Computed values

r2SCAN gives As substituting for N (site 1 of 4) in In5Ga2N7 [I-4m2] (7.14% As) a computed ε(lowest unoccupied) − ε(highest occupied) of 0.000 eV.

DD-r2SCANH predicts that the neutral point defect V_Zn in zinc chromium aluminum oxide (Zn2CrAl3O8) [R-3m] (periodic cell with 28 atoms) has a computed ε(lowest unoccupied) − ε(highest occupied) of 1.879 eV, a M_tot per cell of 4 μB and a maximum spin magnetic moment on a single atom of 2.004 μB.